Calculated properties

Formula; Space group; Theory; Volume [Å³/atom]
cubic ordered GaAs₀.₂₅Sb₀.₇₅; No. 215; DFT-PBEsol; 27.0